Calculated properties

hybrid DFT (HSE06) gives ClOSc [Cmcm, no. 63] a calculated band-gap energy of 5.97 eV.

hybrid DFT (HSE06) gives H6O6Rb2Sn [R-3, no. 148] a calculated band-gap energy of 5.70 eV.

r2SCAN+D4 predicts that AsGe2S2 [C2/m, no. 12] has a calculated band-gap energy of 0.92 eV.

DD-r2SCANH with spin-orbit coupling predicts that HfI6Li2 [P-31m, no. 162] has a calculated band-gap energy of 2.88 eV.